{"compound": "single Ca atom on freestanding 1T-TiS2 monolayer with one S vacancy in the top S layer", "system": "adatom binding site reached from the lower side", "method": "r2SCAN+rVV10", "remark": "the spin state depends on the k-mesh", "Hirshfeld magnetic moment of Ca [μ_B]": 0.00, "total spin moment of the cell [μ_B]": 3.1}